DFT results

* InGa3TeSe3 (space group P3m1), Br substituting for Se (site 3 of 3), 1 in 12: r2SCAN (remark: doubtful: the moment doesn't fit the electron count, so bands are partly filled on this k-mesh) net spin moment of the cell 0.556 μB, largest spin moment on one atom 0.054 μB
* AlN4Ti3 (space group P3m1, trigonal): PBE density of states within about 0.2 eV of the Fermi level 0.610 states/eV per atom